Q: What does hybrid DFT (HSE06) give for C on O's site next to Hf on Zr's site in monoclinic ZrO2 in P21/c (charge +3, spin 1/2, on the O site with 3 Zr at a mean 2.09 Å, about C1 symmetry, nucleus: O with 3 Zr at 2.14 to 2.20 Å and 1 Hf at 2.30 Å, 2.54 Å from the atom with the most spin)?
A: The spin-up minus spin-down p occupation in the atom's PAW sphere is 0.013 electrons.

Task: estimate the hybrid DFT (HSE06) result for the lanthanum–carbon complex (La_Al–C_Al) in α-Al₂O₃ in R3̄c (charge -2, spin 1/2, about C1 symmetry, nucleus: O with 4 Al at 1.84 to 1.99 Å, 2.37 Å from the atom with the most spin).
Answer: spin-up minus spin-down p occupation in the atom's PAW sphere 0.026 electrons

Q: What does hybrid DFT (HSE06) give for nickel substituting for tin in rutile SnO₂ (charge -2, spin 1, about D2h symmetry, nucleus: O with 2 Sn at 1.99 to 2.01 Å and 1 Ni at 2.09 Å, 2.09 Å from the atom with the most spin, mean of 4 alike)?
A: The spin-up minus spin-down p occupation in the atom's PAW sphere is 0.026 electrons.

Task: estimate the hybrid DFT (HSE06) result for Bi on Ti's site in anatase TiO2 in I41/amd (charge 0, spin 1/2, about D2d symmetry, nucleus: O with 2 Ti at 1.89 to 1.96 Å and 1 Bi at 2.11 Å, 2.11 Å from the atom with the most spin, mean of 4 alike) (remark: this charge is never the stable one).
Answer: spin-up minus spin-down p occupation in the atom's PAW sphere 0.067 electrons

Task: estimate the hybrid DFT (HSE06) result for the gallium–carbon complex (Ga_Al–C_N) in wurtzite AlN (charge +1, spin 1, about C1 symmetry, nucleus: N with 3 Al at 1.89 to 1.90 Å and 1 Ga at 1.94 Å, 3.11 Å from the atom with the most spin).
Answer: spin-up minus spin-down p occupation in the atom's PAW sphere 0.057 electrons

Task: estimate the hybrid DFT (HSE06) result for the tin–silicon complex (Sn_Hf–Si_Hf) in m-HfO₂ (charge -1, spin 1/2, about C1 symmetry, nucleus: O with 3 Hf at 2.14 to 2.27 Å and 1 Sn at 2.33 Å, 2.33 Å from the atom with the most spin) (remark: this charge is never the stable one).
Answer: spin-up minus spin-down p occupation in the atom's PAW sphere 0.069 electrons

Task: estimate the hybrid DFT (HSE06) result for Na on Mg's site next to a vacancy of Mg in MgO in Fm-3m (charge +1, spin 2, about C2v symmetry, nucleus: O with 5 Mg at 2.06 to 2.09 Å, 3.04 Å from the atom with the most spin, mean of 2 alike).
Answer: spin-up minus spin-down p occupation in the atom's PAW sphere 0.161 electrons

Task: estimate the hybrid DFT (HSE06) result for the vacancy–magnesium complex (V_N–Mg_B) in h-BN (at the measured lattice, charge -1, spin 1/2, about Cs symmetry, nucleus: N with 3 B at 1.44 to 1.45 Å, 3.28 Å from the atom with the most spin, mean of 2 alike).
Answer: spin-up minus spin-down p occupation in the atom's PAW sphere 0.004 electrons

Q: What does hybrid DFT (HSE06) give for interstitial H next to interstitial H in cubic Y2O3 in Ia-3 (charge -1, spin 1/2, about C3 symmetry, nucleus: O with 4 Y at 2.25 to 2.31 Å and 1 H at 2.53 Å, 2.53 Å from the atom with the most spin, mean of 3 alike) (remark: this charge is never the stable one)?
A: The spin-up minus spin-down p occupation in the atom's PAW sphere is 0.039 electrons.

Task: estimate the hybrid DFT (HSE06) result for the copper–zirconium complex (Cuᵢ–Zr_Si) in alpha-quartz SiO₂ (charge 0, spin 1/2, about C1 symmetry, nucleus: O with 1 Si at 1.59 Å and 1 Zr at 1.94 Å, 4.05 Å from the atom with the most spin) (remark: this charge is never the stable one).
Answer: spin-up minus spin-down p occupation in the atom's PAW sphere 0.001 electrons

Q: What does hybrid DFT (HSE06) give for the yttrium–nitrogen complex (Y_Hf–N_O) in zircon-type HfSiO₄ (charge 0, spin 1, about Cs symmetry, nucleus: O with 1 Si at 1.63 Å and 2 Hf at 2.13 to 2.29 Å, 2.59 Å from the atom with the most spin, mean of 2 alike)?
A: The spin-up minus spin-down p occupation in the atom's PAW sphere is 0.057 electrons.

Q: What does hybrid DFT (HSE06) give for the vacancy–lanthanum complex (V_O–La_Zr) in Hf1 O4 Zr1 in Pc (polar orthorhombic phase, Hf and Zr in alternate (001) planes, charge 0, spin 1/2, on the O site with 1 Hf and 2 Zr at a mean 2.11 Å, about C1 symmetry, nucleus: O with 2 Hf at 2.05 to 2.13 Å and 1 Zr at 2.17 Å, 2.13 Å from the atom with the most spin)?
A: The spin-up minus spin-down p occupation in the atom's PAW sphere is 0.005 electrons.

Task: estimate the hybrid DFT (HSE06) result for In on Ga's site next to a vacancy of O in beta-Ga2O3 in C2/m (charge +1, spin 1/2, on the Ga site with 4 O at a mean 1.84 Å and the O site with 3 Ga at a mean 1.91 Å, about Cs symmetry, nucleus: O with 3 Ga at 1.84 to 1.97 Å, 3.05 Å from the atom with the most spin, mean of 2 alike) (remark: this charge is never the stable one).
Answer: spin-up minus spin-down p occupation in the atom's PAW sphere 0.017 electrons

Q: What does hybrid DFT (HSE06) give for the zinc–cadmium complex (Zn_Ga–Cd_Ga) in wurtzite GaN in P6₃mc (charge 0, spin 1, about C1 symmetry, nucleus: N with 2 Ga at 1.91 to 1.93 Å, 1 Zn at 2.02 Å and 1 Cd at 2.17 Å, with the most spin)?
A: The spin-up minus spin-down p occupation in the atom's PAW sphere is 0.393 electrons.